Computed values

With r2SCAN+rVV10, we obtain for the band of the bend of OH bonded to Hf and Si (one mode per cell) at the reacting site before the step O-HfBr3* + H2S → O-HfBr2(SH)* + HBr (earlier: HfBr4 binds at O-H and loses Br as HBr) on OH-terminated α-cristobalite SiO2(101) with 4.9 single Si-OH groups per nm² (in-plane cell area of 1.6 nm²) (remark: not checked against measurements) an IR band intensity per simulation cell (electric field along the surface normal) of 99 km/mol.